DFT results

* GeCr2SiTe6 [R3], strained +2.25% in shear between [1-100] and [11-20]: PBEsol0 computed bandgap 1.47 eV
* Pt2Ge3 [Pnma]: DFT-r2SCAN unit-cell parameter a 16.37 Å, lattice constant b 3.468 Å, unit cell dimension c 6.205 Å, crystal density 11.46 g/cm^3, mean nearest-neighbour distance 2.502 Å, minimum distance from Ge to its nearest neighbors 2.494 Å
* Cs2Pt3S2Se2 [Fmm2], +1% biaxial strain in the (001) plane: DFT-PBE (remark: doubtful) conduction-band effective mass 1.07 m₀
* BaSrRu2O6 [Amm2]: DFT-PBE ΔHf -1.70 eV per atom